Sr2Cu6P5 (I4/mmm) / DFT-r2SCAN / clean-limit London penetration depth: 76 nm / clean-limit coherence length (r2SCAN, with any SOC correction): 3797 nm / r2SCAN λ⟨ω²⟩ with spin-orbit correction where applied: 128 meV² / r2SCAN logarithmically averaged phonon energy ħω_log, with the spin-orbit coupling correction if any: 11.4 meV